First-principles data

According to r2SCAN, the (310) surface of GaTi3Ge3TaO16 (Cmmm) has an E_surf of 1.3 J m-2. According to r2SCAN, the (01-12) facet of Ta3CsO8 (#167) has an E_surf of 0.5 J m-2. At the r2SCAN level, the (101) facet of ScTiB2O6 (#2) shows an E_surf of 1.0 J m-2. According to r²SCAN+rVV10, the (100) facet of TaLi3Te4 (#215) has an E_surf of 0.3 J m-2. At the r2SCAN level, the (010) facet of TiSi39C40 (#8) shows an E_surf of 3.0 J m-2. According to r2SCAN, the (10-2) surface of HfZrO4 (P21) has an E_surf of 1.5 J m-2. At the r2SCAN level, the (110) surface of BeGeN2 (Pmc21) shows an E_surf of 2.5 J m-2. According to r2SCAN, the (110) facet of L12 In3Y has an E_surf of 0.8 J m-2.